formula  system  theory  remark  ⁷¹Ga quadrupole coupling constant (C_Q) [MHz]
a-InGaZnO4  Ga atom (bonded to 5 O; 3.92 Å from the defect) at an O vacancy (charge +2; the missing O was bonded to 2 In and 1 Ga; nearest metals In at 2.3 Å, Ga at 2.9 Å, In at 3.0 Å, Ga at 3.7 Å and Ga at 3.8 Å)  LAK on r2SCAN geometries  such values missed their lab check; a learned potential made the glass  18.0